DFT results

Within DFT (r2SCAN), tetragonal WSi₂ (I4/mmm, no. 139) (C11b structure, uniaxial [100] tension superimposed on a constant hydrostatic tensile stress of 2 GPa, other stress components relaxed, stress and strain relative to the hydrostatic state) (remark: past the first instability in r2SCAN) is found to have a shortest Si–Si bond length at peak stress among bonds present in the unstrained crystal of 2.51 Å, a length of the longest original Si–Si bond at the stress maximum of 2.77 Å, a minimum W–Si distance at maximum stress among atoms that are neighbors in the unstrained crystal of 2.6 Å and a length of the longest original W–Si bond at the stress maximum of 2.73 Å. the gas-phase dissociative electron attachment e⁻ + n-C3F7OCF=CF2 → CF2CFOCF2CF2 + CF3⁻ (parent molecule: perfluoro(propyl vinyl ether)) was studied in B2GP-PLYP-D3(BJ)//ωB97X-D3(BJ) (remark: not checked against measurements), where its thermochemical threshold at 0 K equals 2.14 eV.